When the (001) face of Ni8Sn2Sb (#71) (16.4 Å film) is calculated with r²SCAN+rVV10, the specific surface energy is 2.27 J/m². When Ba2LaHfO6 (#12) is calculated with r2SCAN meta-GGA, the lattice parameter along the a axis is 10.64 Å, the b lattice parameter is 6.149 Å and the lattice parameter c is 6.225 Å. We ran rVV10 on a neutral Se interstitial in Nb3MoS7Se (R3m) (36-atom cell, from the pure elements) (remark: doubtful: the cells may differ in a second way, such as a distortion that only some of them made, so their differences needn't come from the stated change) and found that its E_f is 2.16 eV. We ran r²SCAN+SOC on La2Ir2RhHg (#12) (remark: doubtful: it includes the strain energy of another functional's geometry) and found that its E_mix (ref. La2Rh3Hg and La2Ir3Hg, both R-3m) is -1.674 meV atom⁻¹. When ordered SnGe0.5Si1.5N4 (#9) is calculated with r2SCAN meta-GGA (remark: doubtful), the hole effective mass (harmonic mean over directions) is 1.504 m_0. We ran r²SCAN+SOC on the (110) surface of D03 Ta3W (Fm-3m) (9.2 Å film) and found that its work function Φ is 4.84 eV. When MgYAu2 (#123) is calculated with HSE06 hybrid DFT, the computed energy gap is 0.00 eV. We ran HSE06 hybrid DFT on Co4Fe4Pd3PtNi4 (#12) (remark: doubtful: it includes the strain energy of another functional's geometry) and found that its E_mix (ref. CoFePdNi and CoFePtNi, both P2/m) is -17.88 meV atom⁻¹. When the (100) face of CaRu2C2 (#139) (5.7 Å film) is calculated with r2SCAN meta-GGA, the mean NN distance is 2.113 Å, the film thickness (nucleus to nucleus) is 4.285 Å and the minimum nearest-neighbour distance is 1.930 Å. We ran SevenNet-0 (machine-learned potential) on ZrWGe (#62) (remark: doubtful: it relaxed to a cell whose proportions differ from the given one's by over 8%) and found that its V/N is 17.9 Å³/atom. We ran DFT (PBEsol) on the (110) surface of DyAl (Pm-3m) (5.0 Å film) and found that its specific surface energy is 1.00 J/m². When a neutral Sc-on-Pd antisite in ScPdP (P31m) (27-atom cell) is calculated with r²SCAN+D3(BJ), the density of states within about 0.4 eV of the Fermi energy is 0.372 states/eV per atom. We ran HSE06 hybrid DFT on SrReO3 (#12) and found that its computed energy gap is 1.80 eV. We ran DFT (PBEsol) on the (11-20) face of Fe6Co (#148) (15.7 Å film) and found that its work function Φ is 4.45 eV. We ran DFT-LDA on Nb4Au (C2/m) and found that its density of states within about 0.2 eV of the Fermi energy is 0.925 states/eV per atom. We ran r2SCAN meta-GGA on Ni6Sn4InBi (Amm2) and found that its V/N is 17.4 Å³/atom. We ran HSE06 hybrid DFT on ordered Ga0.8Al0.2As0.2Sb0.8 (#44) and found that its computed maximum gap around the Fermi energy is 0.923 eV and its computed energy of the lowest unoccupied state relative to the highest occupied state is 0.923 eV. When the (100) face of Co2Ge (#62) (9.9 Å film) is calculated with r2SCAN meta-GGA, the net magnetization is 0.96 μ_B/atom. We ran DFT (PBEsol) on the neutral point defect V_Nb in Nb2PtGa3 (#194) (36-atom cell) and found that its density of states within about 0.4 eV of the Fermi energy is 0.446 states/eV per atom. When the neutral point defect V_B in AlB2-type HfB2 (24-atom cell) is calculated with r2SCAN meta-GGA, the density of states within about 0.4 eV of the Fermi energy is 0.225 states/eV per atom. We ran r2SCAN meta-GGA on the (001) face of Mo2Rh2Pt5 (#12) (15.6 Å film) and found that its mean NN distance is 2.661 Å, its film thickness (nucleus to nucleus) is 14.63 Å and its minimum nearest-neighbour distance is 2.612 Å. When the (11-20) surface of FrLuS2 (R-3m) (6.0 Å film) is calculated with r²SCAN+SOC, the ionisation energy is 3.94 eV. When the point defect Cu_Sn in Sr3Sn2O7 (#63) (1 in 4) is calculated with r²SCAN+D3(BJ) (remark: doubtful: the cell's symmetry or starting geometry may have kept it from a lower structure), the substitution energy is 5.59 eV. We ran DFT (PBEsol) on the (11-20) face of Rb2K2CdP2 (#166) (5.8 Å film) and found that its electron affinity is 1.42 eV.